Measurements on Ga2O3 (C2/m) find a band gap of 4.8 eV (approximate).
Q: What does B3PW91 give for β-Ga2O3 in C2/m?
A: The calculated band-gap energy is 4.4 eV.

Q: What does LAK give for AuMgCu2 in P4/mmm?
A: The calculated band-gap energy is 0.0 eV.

Task: estimate the GGA-PBEsol result for ScPdF6 in P-1.
Answer: DOS within ~0.2 eV of E_F 0.547 states/eV per atom

Q: What does BEEF-vdW give for AlNbO4 in F-43m (remark: doubtful)?
A: The direction-averaged hole mass m_h (harmonic mean) is 2.319 m₀.

Q: What does GGA-PBEsol give for YSn2N3 in P-3m1?
A: The formation energy from the elements is -0.3 eV per atom.

Q: What does DFT-LDA give for ordered BaSe0.5Te0.5 in R3m?
A: The volume is 37 Å³/atom.

Task: estimate the HSE result for Al6Si5 in R-3c (-0.8% biaxial strain in the (0001) plane).
Answer: strain perpendicular to the (0001) plane 0.411 %

Task: estimate the GGA-PBEsol result for HfNb2N3 in P-6m2.
Answer: DOS within ~0.4 eV of E_F 0.284 states/eV per atom, polycrystalline shear modulus in the Voigt-Reuss-Hill approximation 187.9 GPa, Hill-averaged Young's modulus 470.8 GPa, stiffness matrix element C11 578.9 GPa, stiffness matrix element C12 200.3 GPa and stiffness matrix element C13 165.4 GPa